Ta3Ru in P4/mmm, No. 123 / PBEsol+DMFT / calculated energy band gap 0.00 eV
Y3Au2Zn, (110) film, about 13 Å thick, with Ag for the outermost Au / PBEsol / calculated energy band gap 0.00 eV
Cu2SiSe3 in Cc, No. 9 / r2SCAN / calculated energy band gap 0.69 eV
Ti3AsSe3 in P6_3/m, No. 176 / WC / calculated energy band gap 0.00 eV
θ-Al2O3 in C2/m / PBEsol / calculated energy band gap 4.54 eV [measured: band gap 7.4 eV (θ)]
Ta10W in C2/m, No. 12, (100) facet, 17.5 Å slab / HSE12s / calculated energy band gap 0.00 eV
corundum-type titanium sesquioxide in R-3c, No. 167 / rMS-RPBEl / calculated energy band gap 0.00 eV [measured: band gap 0.1 eV]
ZrTaO4 in P2_1/c, No. 14, (001) facet, 7.9 Å slab / r2SCAN / calculated energy band gap 0.00 eV